Task: estimate the r2SCAN+U result for Ca4Ti4O11 (P1).
Answer: K0 156 GPa

Q: What does DD-r2SCANH give for BeAl2SiN4 (Pc, #7)?
A: The computed band-gap energy is 7.48 eV.

Q: What does hybrid DFT (HSE06) give for Al7BN8 (Cm, #8)?
A: The magnetic moment per atom is 0.00 Bohr magnetons per atom.

Task: estimate the r2SCAN+rVV10 result for BiAlTeO6 (P-31c, #163).
Answer: enthalpy of formation -1.90 eV atom⁻¹

Q: What does r2SCAN+rVV10 give for Ta7S12 (C2/m) (remark: the magnetic order is undecided)?
A: The largest atomic magnetic moment is 0.44 Bohr magnetons, the saturation magnetization is 0.00 T, the abs(P(EF)) is 0.00 % and the energy by which FM order is favored over the best competing order is 0.0 meV per magnetic atom.

Q: What does DFT (r2SCAN) give for cubic BaTiO3?
A: The shear modulus of elasticity is 119 GPa and the Young's modulus of elasticity is 293 GPa.
When it is measured, the Young's modulus is 120 GPa (cubic, ceramic, above Tc). When BaTiO3 (P4mm) is measured, the shear modulus is 37 GPa (298 K).

Task: estimate the PBEsol, with HSE06's band energies result for AgAl3As2Se2 (P-4m2, #115).
Answer: share of electron resistivity from LA and TA phonon scattering (nearest 5%) 0.00 %, electron momentum scattering time 95 fs, mobility of electrons along the most favourable axis, calculated with full matrix elements 940 cm2/V·s, magnitude of the Seebeck coefficient at an electron concentration of 10¹⁸ cm⁻³ in that model 230 μV/K, HSE06 electron DOS effective mass 0.17 m0 and acoustic-phonon contribution to the hole resistivity, to the nearest 5% 5 %

Q: What does r2SCAN+rVV10 give for the (010) facet of NbAsO5 (C2/c, #15)?
A: The surface energy γ is 0.97 J/m^2.

Q: What does DFT (r2SCAN) give for Hf2Ti3C4 (C2/m, #12)?
A: The intermediate-to-maximum principal plasma frequency ratio is 0.91, the solar absorption efficiency of a flat surface is 52 %, the visible light transmittance of a film 10 nm thick is 30 %, the plasmonic figure of merit −ε′/ε″ at 633 nm is 0.00, the reflectance R at λ = 633 nm is 46 % and the difference in reflectivity between polarization directions at a wavelength of 633 nm is 3 points.

Task: estimate the r2SCAN+rVV10 result for La2O (P4/mmm, #123).
Answer: enthalpy of formation -2.06 eV atom⁻¹

Q: What does DFT (r2SCAN) give for Ba3TiTa4O15 (Pc)?
A: The enthalpy of formation is -3.30 eV atom⁻¹.

Q: What does r2SCANh give for Ti3SnO8 (Cmmm, #65)?
A: The computed band-gap energy is 3.11 eV.

Task: estimate the r2SCAN+rVV10 result for Sr5Si7 (P2_1/m, #11).
Answer: crystal density 3.49 g cm⁻³, energy above the lowest-energy combination of other phases 12 meV per atom, cohesive energy per atom 4.11 eV atom⁻¹ and DOS at the Fermi level 0.37 per eV per atom

Task: estimate the r2SCAN, of the electrons alone, at long wavelengths result for YAG (Y3Al5O12) (Ia-3d).
Answer: refractive index anisotropy (Δn) 0.000 and refractive index 1.844
Experiment gives it a refractive index of 1.833 (garnet, single crystal, at 589 nm, synthetic).

Q: What does AMSET without the carriers' screening of phonons (r2SCAN's bands fitted to HSE06's, with spin-orbit coupling) give for AgZn2InTe4 (I-42m)?
A: The S (AMSET, ne = 10¹⁹ cm⁻³, T = 900 K) is -173 μV/K and the Fröhlich scattering rate for electrons in the pristine material at 900 K is 63.3 per ps.

Task: estimate the DFT (r2SCAN) result for Cs2PdAg2 (Immm, #71).
Answer: shear modulus of elasticity 12 GPa and Young's modulus of elasticity 31 GPa

Q: What does DFT (r2SCAN) give for Zr5C3As2 (R-3m)?
A: The enthalpy of formation is -1.12 eV atom⁻¹.

Task: estimate the DFT (r2SCAN) result for BaMgF4 (Cmc21).
Answer: largest eigenvalue of κ_lat (r2SCAN, phonon BTE, T = 300 K) 1.98 W/m·K and increase in κL from natural abundance to isotopically pure at room temperature in r2SCAN 0.21 %

Task: estimate the DFT (r2SCAN) result for La3Te (Pnma, #62).
Answer: magnetic moment per atom 0.00 Bohr magnetons per atom

Q: What does r2SCAN+U give for LuCuO2 (R-3m, #166)?
A: The magnetic moment per atom is 0.00 Bohr magnetons per atom.

Task: estimate the DFT (r2SCAN) result for ZnBe2Te3 (Imm2, #44).
Answer: magnetic moment per atom 0.00 Bohr magnetons per atom

Q: What does r2SCAN, for the best-conducting or the mean polarisation give for Nb4AlC2 (P6_3/mmc, #194) (wavelength: 633, thickness: 10) (remark: above a zero of ε1 at 0.92 eV that is too damped to count)?
A: The lowest plasmon energy (best-conducting or mean polarization) is 18.71 eV.

Task: estimate the DFT (r2SCAN) result for the (100) facet of BaTi6O13 (P-1, #2).
Answer: ionisation energy 7.37 eV

Task: estimate the r2SCAN+rVV10 result for the (111) facet of GeBrF3 (Cmc2_1, #36).
Answer: surface energy γ 0.10 J/m^2